Calculated properties

Compound; Symmetry; System; Functional; Remark; Result
W3O8; P2/c; -; r2SCAN-L; -; density of electronic states g(E) within roughly 0.4 eV on either side of the Fermi level 0.422 states/eV per atom
CsHgBrCl2; P2_1/m; -; DFT (LDA); doubtful: it includes the strain energy of another functional's geometry; E_form -1.33 eV per atom
La3YSc2O9; Cm; O-site N (N(O)) (site 3 of 9), 1 in 27; hybrid DFT (HSE06); doubtful; calculated largest energy gap near the Fermi level 2.489 eV
Nb5Mo4; I4/mmm; -; hybrid DFT (HSE06); -; density of electronic states g(E) within roughly 0.2 eV on either side of the Fermi level 0.594 states/eV per atom
In2Ga2AsSb3; Amm2; neutral In antisite on the As site (In(As)), 32-atom cell, from the pure elements; r2SCAN+SOC; doubtful: it includes the strain energy of another functional's geometry; E_f 1.39 eV
ordered Ge0.875Si0.125; Pm; neutral Ge monovacancy (V(Ge)) (site 1 of 14), 32-atom cell, Si-rich; DFT (PBEsol); doubtful; E_f 2.61 eV
Sb2SSeTe; C2/m; atomically thin sheet, 3 layers; HSE06+D3(BJ); -; ionisation energy 5.04 eV
LiCa2Y3S6; C2/m; -; hybrid DFT (HSE06); -; cell volume per atom 21.3 Å3/atom
HfSnPtS6; P312; sheet, 4 layers; HISS; -; EA 4.81 eV
Rh2Pt; P-3m1; (0001) surface plane, 13.2 Å film; WC; doubtful: it includes the strain energy of another functional's geometry; surface energy γ 2.62 J/m^2
Ta2PdC; R-3m; neutral Pd-on-Ta antisite, 28-atom cell, from the pure elements; PET-OMat-S (machine-learned potential); -; E_f 1.69 eV
RbAuS2; Cmcm; -; DFT (PBEsol); -; effective mass of electrons 0.60 m_0
ZnInGa; P-1; -; hybrid DFT (HSE06); -; density of electronic states g(E) within roughly 0.4 eV on either side of the Fermi level 0.307 states/eV per atom
Ti4Ru5Si; P4/mmm; (101) surface plane, 11.9 Å film; hybrid DFT (HSE06); doubtful: it includes the strain energy of another functional's geometry; surface energy γ 3.20 J/m^2
U2RhC2; I4/mmm; (001) surface plane, 18.5 Å film; DFT (PBEsol); -; work function Φ 3.14 eV
Cr2Te2BrI; Pmm2; sheet, 2 layers; HISS; -; net magnetization 1.01 μB per atom
Hf3Ge3N8; C2; Ge-site Ga (Ga(Ge)) (site 1 of 2), 1 in 6; BEEF-vdW; -; "net magnetic moment of the simulation cell (spin only) 0.999 Bohr magnetons; largest atomic spin magnetic moment 0.158 Bohr magnetons"
Ti2CSb; P63/mmc; -; PET-MAD-S 1.6 (machine-learned potential); -; E_form -0.84 eV per atom
ScTi3Ni8; R3m; -; SOGGA; -; density of electronic states g(E) within roughly 0.4 eV on either side of the Fermi level 1.170 states/eV per atom
MgSc2O; R3m; -; r2SCAN+D3(BJ); -; "density of electronic states g(E) within roughly 0.2 eV on either side of the Fermi level 0.759 states/eV per atom; average Fermi velocity 2.814 10⁵ m/s"
cadmium oxide (CdO); P6_3/mmc; (10-10) surface plane, 10.0 Å film; DFT (r2SCAN); -; EA 4.69 eV
Hf2FeIr; Fm-3m; -; PBEsol+DMFT; -; "largest long-lived d-shell local moment in the paramagnetic state 1.026 Bohr magnetons; largest instantaneous d-shell moment m_inst 1.890 Bohr magnetons"
La6RhSn2; P-62m; (10-10) surface plane, 7.3 Å film; BLYP; -; work function Φ 1.56 eV
KSrNb2O6; Cmmm; O-site S (S(O)) (site 2 of 2), 1 in 18; DFT (r2SCAN); -; "unit-cell edge length a 8.387 Å; length of lattice vector b 8.024 Å; lattice constant c 4.007 Å; ⟨d⟩ from the doped site to its 2 NNs 2.282 Å; relative change in mean atomic volume 4.109 %"
VCl2I; Cmcm; -; r2SCAN+rVV10; -; E_form -1.42 eV per atom
TeAsCl; P6_3mc; atomically thin sheet, 1 layer; r2SCAN+D3(BJ); -; E_form -0.29 eV per atom
WTiMo2S8; Imm2; -; vdW-DF2; -; density of electronic states g(E) within roughly 0.4 eV on either side of the Fermi level 0.289 states/eV per atom
TaVCdBr6; Cm; -; MGGAC; -; largest atomic spin magnetic moment 2.211 Bohr magnetons
Cu2GaBSe3S; Pm; -; PET-MAD-S 1.6 (machine-learned potential); -; cell volume per atom 18.6 Å3/atom
HfIrCoIn; F-43m; -; PBEsol+SOC; -; "density of electronic states g(E) within roughly 0.2 eV on either side of the Fermi level 0.392 states/eV per atom; largest atomic spin magnetic moment 0.948 Bohr magnetons; maximum on-site orbital magnetic moment (absolute value) 0.032 Bohr magnetons"
Mo3CoNi2Si3; Imm2; (100) surface plane, 5.5 Å film; DFT (PBEsol); -; work function Φ 4.76 eV
Sc2Zn2O5; P-3m1; (10-10) surface plane, 5.5 Å film; DFT (PBEsol); -; surface energy γ 0.87 J/m^2